fluorinated (-111) surface of monoclinic HfO2 with 18.3 fluorine atoms per square nanometer, one impact of a neutral 75 eV Ar atom, normally incident, aimed 1.14 Å from F at height 1.0 Å and 1.30 Å from Hf at depth 0.5 Å, substrate temperature 0 K, depths relative to the highest substrate atom, negative above it by r2SCAN molecular dynamics (remark: one trajectory, not a mean) → rise in potential energy 22.3 fs into the simulation 25.40 eV, rise in potential energy 23.3 fs into the simulation 27.45 eV, rise in potential energy 102.3 fs into the simulation 47.43 eV, rise in potential energy 356.9 fs into the simulation 27.68 eV, rise in potential energy 578.7 fs into the simulation 20.07 eV, rise in potential energy 806.3 fs into the simulation 12.80 eV
OH-terminated a-InGaZnO4, reconstructed, then dosed with HCl at 1.7 nm⁻², recoil ejection of Cl from the surface, outermost Cl atom with 1 Cl-Ga bond to the surface, 5.369 eV recoil along the outward surface normal, 1.16 nm² cell, 0 K, single trajectory by r2SCAN molecular dynamics (remark: a learned potential made the glass) → rise in potential energy 10.3 fs into the simulation 0.78 eV, rise in potential energy 20.8 fs into the simulation 1.82 eV, rise in potential energy 32.8 fs into the simulation 2.69 eV, rise in potential energy 47.8 fs into the simulation 3.42 eV, rise in potential energy 65.8 fs into the simulation 3.92 eV, rise in potential energy 86.8 fs into the simulation 4.23 eV
bare Si0.5Ge0.5(100)-p(2×2) with asymmetric dimers, one impact of a neutral 50 eV Ar atom, normal incidence, aimed 0.1 Å from the highest Si atom, along a line passing 0.10 Å from Si 0.9 Å below the top and 1.97 Å from Ge 3.1 Å below the top, slab at 0 K, depths measured down from the host's highest atom, negative above it by r2SCAN molecular dynamics (remark: one trajectory, not a mean) → rise in potential energy 330.9 fs into the simulation 22.79 eV, rise in potential energy 582.9 fs into the simulation 21.01 eV
initially clean Si(100)-p(2×2) (asymmetric dimers) with 6.8 HBr/nm² added, recoil ejection of H from the surface, 4.032 eV H recoil perpendicular to and away from the surface, site 1.61 Å below the outermost atom, 1 H–Si surface bond, cell area 1.18 nm², 0 K, one run by r2SCAN molecular dynamics → rise in potential energy 31.17 fs into the simulation 3.69 eV